Q: What does r2SCAN+rVV10 give for orthorhombic K₂UOSe₃ (space group Immm)?
A: The mean electron mass is 3.20 electron masses.

Task: estimate the r2SCAN+rVV10 result for triclinic C₁₅H₁₅Cl₂N₃O₄ (space group P1̄).
Answer: mean electron mass 5.90 electron masses

Q: What does DFT-r2SCAN give for monoclinic Li₄ZnSeO₆ (space group C2)?
A: The mean electron mass is 0.71 electron masses.

Task: estimate the DFT-r2SCAN result for cubic FrZnF₃ (space group Pm3̄m).
Answer: mean electron mass 0.39 electron masses

Q: What does r2SCAN+rVV10 give for tetragonal Ba₄Bi₂O (space group I4/mmm)?
A: The mean electron mass is 0.24 electron masses.

Task: estimate the DFT-r2SCAN result for orthorhombic Na₃AgH₄ (space group Pmn2₁).
Answer: mean electron mass 0.69 electron masses

Q: What does r2SCAN+rVV10 give for orthorhombic Ba₅Al₂Se₈ (space group Cmce)?
A: The mean electron mass is 0.94 electron masses.

Q: What does r2SCAN+rVV10 give for monoclinic C₈H₁₀MnN₄O₆ (space group P2₁/c)?
A: The mean electron mass is 5.80 electron masses.

Task: estimate the DFT-r2SCAN result for tetragonal LiScCr₂O₈ (space group I4̄m2).
Answer: mean electron mass 1.10 electron masses

Task: estimate the DFT-r2SCAN result for monoclinic Nd₅As₄O₁₂Cl₃ (space group P2/c).
Answer: mean electron mass 2.30 electron masses

Task: estimate the r2SCAN+rVV10 result for monoclinic Bi₂F₇ (space group P2₁/m).
Answer: mean electron mass 5.30 electron masses

Task: estimate the DFT-r2SCAN result for orthorhombic CdHf₂TeO₈ (space group Cmmm).
Answer: mean electron mass 0.64 electron masses

Q: What does r2SCAN+U give for triclinic RbKFeO₃ (space group P1̄)?
A: The mean electron mass is 3.90 electron masses.

Q: What does r2SCAN+rVV10 give for tetragonal FrDyTe₄ (space group P4/nbm)?
A: The mean electron mass is 0.60 electron masses.

Task: estimate the DFT-r2SCAN result for monoclinic Na₅AlS₄ (space group P2₁/m).
Answer: mean electron mass 0.33 electron masses

Task: estimate the DFT-r2SCAN result for trigonal Y₆MnSn₂S₁₄ (space group P3).
Answer: mean electron mass 1.60 electron masses

Task: estimate the r2SCAN+rVV10 result for In2(N2H6)F8·2H2O (space group P-1).
Answer: mean electron mass 0.64 electron masses

Task: estimate the r2SCAN+rVV10 result for Cs2PbCl2F2 (space group I4/mmm).
Answer: mean electron mass 0.65 electron masses

Task: estimate the r2SCAN+U result for triclinic Ba₃La₇Cr₇Ti₃O₃₀ (space group P1).
Answer: mean electron mass 3.00 electron masses

Task: estimate the r2SCAN+U result for Na2CrCl6 (space group P21/c).
Answer: mean electron mass 3.70 electron masses

Q: What does DFT-r2SCAN give for triclinic Zr₂ON₂ (space group P1)?
A: The mean electron mass is 0.74 electron masses.

Q: What does DFT-r2SCAN give for BaTiSi2O7 (space group C2)?
A: The mean electron mass is 20.00 electron masses.

Q: What does r2SCAN+U give for yavapaiite (KFe(SO₄)₂)?
A: The mean electron mass is 36.00 electron masses.

Q: What does r2SCAN+rVV10 give for monoclinic Y₂I₂Cl (space group C2/m)?
A: The mean electron mass is 1.40 electron masses.

Q: What does r2SCAN+rVV10 give for triclinic PbIrCl₆ (space group P1̄)?
A: The mean electron mass is 15.00 electron masses.

Q: What does r2SCAN+rVV10 give for monoclinic Rb₃Mg₂NpS₆ (space group C2/m)?
A: The mean electron mass is 7.40 electron masses.

Q: What does DFT-r2SCAN give for RbPbGaF6 (space group P312)?
A: The mean electron mass is 1.20 electron masses.

Q: What does r2SCAN+rVV10 give for triclinic C₁₀H₂₀O₃S₂ (space group P1̄)?
A: The mean electron mass is 5.70 electron masses.

Task: estimate the DFT-r2SCAN result for monoclinic AgCu₄(AsO₄)₃ (space group C2/c).
Answer: mean electron mass 13.00 electron masses

Q: What does DFT-r2SCAN give for monoclinic Na₂Lu(CO₃)₂F (space group C2/c)?
A: The mean electron mass is 3.50 electron masses.

Task: estimate the r2SCAN+rVV10 result for trigonal Fr₂KBr₃ (space group P3̄m1).
Answer: mean electron mass 0.36 electron masses

Task: estimate the DFT-r2SCAN result for K2Li4SbP (space group Pmm2).
Answer: mean electron mass 0.34 electron masses